DFT results

crystal, space group, method, average volume per atom [A^3/atom]
TiBi2AlO6, R3, DFT (PBEsol), 11.6